Simulation summary

formula & space group & case & theory & remark & result \\
\hline
AuInPd$_3$Sn & P3m1 & - & hybrid DFT (HSE06) & - & DOS near E$_F$ (about ±0.2 eV) 0.309 states/eV per atom \\
half-Heusler NiSbZn & - & - & DFT (r2SCAN) & - & DOS near E$_F$ (about ±0.2 eV) 0.361 states/eV per atom; average Fermi velocity 8.860 10⁵ m/s; direction-averaged Drude plasma frequency 6.778 eV; directionally averaged resistivity–mean free path product 9.855 10⁻¹⁶ Ω m² \\
AlB$_4$Ta & P6/mmm & - & rVV10 & - & DOS near E$_F$ (about ±0.2 eV) 0.131 states/eV per atom \\
CrNb$_5$ & Cmmm & - & DFT (LDA) & - & DOS near E$_F$ (about ±0.2 eV) 1.275 states/eV per atom \\
Ta6AlGe & Pm-3 & - & rSCAN & - & DOS near E$_F$ (about ±0.2 eV) 1.205 states/eV per atom \\
gamma′-Co$_3$Ti & - & (110)-plane biaxial strain: -2.4% & WC & doubtful: the cells may be in different spin or electronic states, so their differences needn't come from the stated change & DOS near E$_F$ (about ±0.2 eV) 1.360 states/eV per atom; average Fermi velocity 2.391 10⁵ m/s; spin polarisation of the electronic states near the Fermi level -23.23 % \\
CoF$_6$Lu & R-3 & - & DFT-PBEsol & - & DOS near E$_F$ (about ±0.2 eV) 0.862 states/eV per atom; spin polarisation of the electronic states near the Fermi level -100 %; isotropic shear modulus μ (Hill approximation) 21.18 GPa; Young's modulus (Voigt–Reuss–Hill average) 37.61 GPa; elastic stiffness coefficient c$_{11}$ 36.82 GPa; elastic stiffness coefficient c$_{12}$ -22.29 GPa \\
AgCuMn$_2$O$_4$ & P-6m2 & - & HSE03 & not the ground state & DOS near E$_F$ (about ±0.2 eV) 0.216 states/eV per atom; spin polarisation of the electronic states near the Fermi level 100 %; maximum spin magnetic moment on a single atom 3.790 μ_B \\
ordered ZnGa$_{0.5}$Al$_{0.5}$ & C2/m & at p = 8 GPa & HISS & - & DOS near E$_F$ (about ±0.2 eV) 0.247 states/eV per atom; average Fermi velocity 15.84 10⁵ m/s \\
B$_6$YZr$_2$ & P6/mmm & - & hybrid DFT (HSE06) & - & DOS near E$_F$ (about ±0.2 eV) 0.145 states/eV per atom \\
Ag$_5$Cd & F-43m & - & DFT-PBEsol & - & DOS near E$_F$ (about ±0.2 eV) 0.354 states/eV per atom \\
FePd$_5$Ru$_2$ & I4/mmm & - & DFT (r2SCAN) & not the ground state & DOS near E$_F$ (about ±0.2 eV) 1.008 states/eV per atom; spin polarisation of the electronic states near the Fermi level 3.09 %; maximum spin magnetic moment on a single atom 3.596 μ_B \\
TiCo4Ag3 & I4/mmm & - & DFT-PBEsol & doubtful & DOS near E$_F$ (about ±0.2 eV) 1.175 states/eV per atom; spin polarisation of the electronic states near the Fermi level -67.27 %; isotropic shear modulus μ (Hill approximation) 65.03 GPa; Young's modulus (Voigt–Reuss–Hill average) 172.4 GPa; elastic stiffness coefficient c$_{11}$ 228.3 GPa; elastic stiffness coefficient c$_{12}$ 154.9 GPa \\
B2 RuAl & Pm-3m & - & DFT-PBEsol & - & DOS near E$_F$ (about ±0.2 eV) 0.779 states/eV per atom; average Fermi velocity 5.674 10⁵ m/s; direction-averaged Drude plasma frequency 7.890 eV; directionally averaged resistivity–mean free path product 5.513 10⁻¹⁶ Ω m² \\
Ti2CuGe & P4/mmm & - & hybrid DFT (HSE06) & - & DOS near E$_F$ (about ±0.2 eV) 0.675 states/eV per atom; average Fermi velocity 3.375 10⁵ m/s \\
Au$_8$TaZr & Cmmm & - & DFT-PBEsol & - & DOS near E$_F$ (about ±0.2 eV) 0.508 states/eV per atom \\
Bi2O2Te & I4/mmm & -1.6% biaxial strain in the (001) plane & DFT-PBEsol & - & DOS near E$_F$ (about ±0.2 eV) 0.067 states/eV per atom; E$_{strain}$ 5.656 meV atom⁻¹; average of the two in-plane principal stresses (tension taken as positive) -2.902 GPa \\
SrScPt2Ga4 & Amm2 & - & DFT (r2SCAN) & - & DOS near E$_F$ (about ±0.2 eV) 0.472 states/eV per atom \\
VHf2S2Se4 & C2 & - & DFT (LDA) & - & DOS near E$_F$ (about ±0.2 eV) 0.499 states/eV per atom; spin polarisation of the electronic states near the Fermi level 86.72 %; maximum spin magnetic moment on a single atom 1.103 μ_B \\
Cu$_2$PbS$_2$Se & Imm2 & - & v2-sregTM & - & DOS near E$_F$ (about ±0.2 eV) 0.657 states/eV per atom \\
B$_2$HfNi$_2$ & I4/mmm & - & rVV10 & - & DOS near E$_F$ (about ±0.2 eV) 0.552 states/eV per atom \\
IrO$_4$Pd & Cmmm & (001)-plane biaxial strain: +2.25% & DFT (r2SCAN) & - & DOS near E$_F$ (about ±0.2 eV) 0.342 states/eV per atom; spin polarisation of the electronic states near the Fermi level -0.89 %; maximum spin magnetic moment on a single atom 0.515 μ_B; E$_{strain}$ 11.62 meV atom⁻¹; average of the two in-plane principal stresses (tension taken as positive) 7.327 GPa \\
Pd4AuCu & P4/mmm & - & vdW-DF2 & - & DOS near E$_F$ (about ±0.2 eV) 1.275 states/eV per atom \\
HfZr3CN3 & Pmm2 & - & MS1 & doubtful: the k-mesh, or the interpolation on it, may be too coarse & DOS near E$_F$ (about ±0.2 eV) 0.297 states/eV per atom \\
AuGeSc & P6$_3$mc & under uniaxial strain of +0.5% in the [11-20] direction & hybrid DFT (HSE06) & - & DOS near E$_F$ (about ±0.2 eV) 0.213 states/eV per atom; E$_{strain}$ 0.195 meV atom⁻¹; tension-positive uniaxial stress 0.693 GPa \\
BCo$_2$Ga$_2$La & P4/mmm & - & AM05 & - & DOS near E$_F$ (about ±0.2 eV) 0.592 states/eV per atom; spin polarisation of the electronic states near the Fermi level 18.81 %; maximum spin magnetic moment on a single atom 0.680 μ_B \\
TiNbTa4 & F-43m & on the lattice of TiNbCr4 & TPSS & - & DOS near E$_F$ (about ±0.2 eV) 0.856 states/eV per atom \\
orthorhombic Cu$_2$GeSe$_3$ & Imm2 & (010)-plane biaxial strain: -1% & WC & - & DOS near E$_F$ (about ±0.2 eV) 0.143 states/eV per atom \\
MoN$_2$Zn & P6$_3$mc & (10-10)-plane biaxial strain: +2% & DFT (r2SCAN) & - & DOS near E$_F$ (about ±0.2 eV) 0.026 states/eV per atom; E$_{strain}$ 14.91 meV atom⁻¹; average of the two in-plane principal stresses (tension taken as positive) 10.94 GPa \\
Ni$_3$Ta & Pm-3n & - & r²SCAN+rVV10 & - & DOS near E$_F$ (about ±0.2 eV) 0.874 states/eV per atom \\
HfTiPd & P4/nmm & - & hybrid DFT (HSE06) & - & DOS near E$_F$ (about ±0.2 eV) 0.510 states/eV per atom; isotropic shear modulus μ (Hill approximation) 62.35 GPa; Young's modulus (Voigt–Reuss–Hill average) 163.8 GPa; elastic stiffness coefficient c$_{11}$ 248.1 GPa; elastic stiffness coefficient c$_{12}$ 81.53 GPa; elastic stiffness coefficient c$_{13}$ 122.7 GPa \\
Al$_2$Co$_3$Ge$_2$ & Immm & (100)-plane biaxial strain: +1% & DFT (r2SCAN) & - & DOS near E$_F$ (about ±0.2 eV) 0.402 states/eV per atom; E$_{strain}$ 2.176 meV atom⁻¹; average of the two in-plane principal stresses (tension taken as positive) 2.841 GPa \\